Simulation summary

zinc-blende cadmium selenide (F-43m), (110) slab, 17.2 Å film by PBEsol+D3(BJ) (remark: doubtful: it includes the strain energy of another functional's geometry) → surface energy 0.56 J/m²
TaRe<sub>2</sub> (I4/mmm), Hf dopant on a Re site, 1 in 18 by vdW-DF (remark: doubtful: it includes the strain energy of another functional's geometry) → substitutional energy -0.78 eV
β-InGaO<sub>3</sub>, (001) slab, 11.9 Å film by PBE → surface energy 1.26 J/m²
α-HGaO<sub>2</sub> (Pnma), (010) slab, 6.0 Å film by LDA → electron affinity 4.89 eV
cubic boron antimonide, (110) slab, 9.3 Å film by PBE → electron affinity 4.54 eV
ordered Na<sub>0.5</sub>K<sub>0.5</sub>Cl (R-3m), neutral vacancy on the Na sublattice, 28-atom cell by PBE → computed largest energy gap near the Fermi level 5.086 eV, computed gap between the highest occupied and lowest unoccupied levels 0.000 eV
CoCu (P-6m2), (11-20) surface, 4.9 Å film by MEAM (force field) → surface energy 1.68 J/m²
yttrium hexaboride (YB<sub>6</sub>) (Pm-3m) by LDA → lattice parameter a 4.041 Å; vs observed: a = 4.102 Å (polycrystal)